Au3Na2CsSb2 (space group R-3m, No. 166)
functional: PBEsol
bulk modulus: 26 GPa

C3H3BrN2O3 (space group P2_1/m, No. 11), +0.5% biaxial strain parallel to (100)
functional: r²SCAN+D3(BJ)
electron effective mass: 4.54 electron masses

Ga2HgNiSr (space group P4/mmm, No. 123)
functional: PBEsol
reflectance at 589 nm: 55.86 %
refractive index at 589 nm: 2.776
extinction coefficient at 589 nm: 3.301
refractive index at 193 nm: 0.921
extinction coefficient at 193 nm: 1.856

PbI2 (space group Pnma, No. 62)
functional: PBEsol
transverse speed of sound in a polycrystal: 0.712 km/s
elastic Debye temperature: 67.89 K
lab value: PbI2 (CdI2 type, P-3m1): transverse speed of sound 1.03 km/s (298 K, Hill average from single-crystal constants, Brillouin scattering), Debye temperature 99.4 K (298 K, from elastic constants, Hill average from single-crystal constants, Brillouin scattering)

monoclinic NbLaO4, [100], [010] shear strain component = +1.5%
functional: r2SCAN
remark: doubtful
electron effective mass: 1.33 electron masses

VTi2ZrC4 (space group C2/m, No. 12), -1.2% biaxial strain parallel to (001)
functional: AM05
remark: doubtful: the average over energy may be far from the value at the Fermi level itself, and can even change the other way
density of states within about 0.2 eV of the Fermi level: 0.293 states/eV per atom

Nb2S3Te, two-dimensional crystal, uniaxial ε = -0.8% along the shortest lattice translation
functional: r²SCAN+rVV10
remark: doubtful
work function: 5.94 eV

SnTi2SSe5 (space group P3m1, No. 156)
functional: LDA
remark: doubtful: it includes the strain energy of another functional's geometry
formation energy: -0.87 eV per atom

Ga2NiFe4 (space group R-3m, No. 166), +1.5% biaxial strain parallel to (0001)
functional: PBEsol
volume: 11.9 Å³ per atom

CaPdSi2Ge (space group I4mm)
functional: PBEsol
lowest optical phonon at the zone centre (negative if imaginary): 97.48 cm⁻¹

Pt3Cu7 (space group Amm2)
functional: MACE-MPA-0 (machine-learned potential)
bulk modulus: 162 GPa

Cu5AgNi (space group R3m, No. 160), -1% biaxial strain parallel to (0001)
functional: EAM (force field)
energy relative to the unstrained cell: 1.601 meV/atom
mean in-plane stress, positive in tension: -2.103 GPa